Simulation summary

Pd_6/ML-MoTe₂ (ML = monolayer) (minimum-energy configuration found, non-reacted with the surface) was studied in r2SCAN+rVV10 (remark: this method missed its lab check; this method wrongly makes the bulk metal magnetic), where its E/atom above the bulk metal equals 1.34 eV.

Within DFT-PBEsol, Nb6 cluster adsorbed on clean GaN(101̄0) (minimum-energy configuration found, non-reacted with the surface) (remark: the same calculation in r2SCAN+rVV10 missed its lab check; a larger cell may hold a lower, longer shape; rests on an intact structure that is metastable against reacting with the surface; the flat form isn't level) is found to have an E/atom above the bulk metal of 1.54 eV, an energy required to break up into separate 4- and 2-atom clusters on the surface of 1.83 eV and an energy required to break up into separate 3- and 3-atom clusters on the surface of 1.70 eV.

SiO₂(101)-supported Ni_5 (α-cristobalite phase, 2.4 –OSiMe3 and 2.4 –OH per nm² of surface) (minimum-energy configuration found, non-reacted with the surface) was studied in rev-vdW-DF2 (remark: the same calculation in r2SCAN+rVV10 missed its lab check; may include a change of the surface itself; an atom lies within the surface; rests on an intact structure that is metastable against reacting with the surface), where its E/atom above the bulk metal equals 2.15 eV and its energy required to break up into separate 3- and 2-atom clusters on the surface equals 2.40 eV.

Within rev-vdW-DF2, Mg6 cluster adsorbed on clean InP(110) (minimum-energy configuration found, non-reacted with the surface) (remark: the same calculation in r2SCAN+rVV10 missed its lab check; a larger cell may hold a lower, longer shape; the flat form isn't level) is found to have an E/atom above the bulk metal of -0.07 eV, an Eb/n relative to isolated gas-phase atoms (positive = bound) of 1.44 eV and an energy required to break up into separate 3- and 3-atom clusters on the surface of -0.13 eV.

Within r2SCAN+rVV10, a cluster of 6 rhodium atoms on hydroxylated monoclinic HfO₂(1̄11) with 2.3 terminal OH per nm² and 2.3 bridging OH per nm² (minimum-energy configuration found, non-reacted with the surface) (remark: this method missed its lab check) is found to have an E/atom above the bulk metal of 2.06 eV and an Eb/n relative to isolated gas-phase atoms (positive = bound) of 3.73 eV.

Within DFT-PBEsol, a 2-atom Al cluster on bare C54-TiSi2(001) (lowest form found, unreacted with the surface) (remark: the same calculation in r2SCAN+rVV10 missed its lab check; the thin slab distorts; the surface is metastable, as it has a lower form) is found to have an E/atom above the bulk metal of 0.08 eV and an Eb/n relative to isolated gas-phase atoms (positive = bound) of 3.73 eV.

Zn ad-cluster of 5 atoms on a freestanding MoS₂ sheet one layer thick, lacking one in 16 of its top S atoms (minimum-energy configuration found, non-reacted with the surface) was studied in r2SCAN+rVV10 (remark: this method missed its lab check), where its E/atom above the bulk metal equals 0.72 eV and its Eb/n relative to isolated gas-phase atoms (positive = bound) equals 0.97 eV.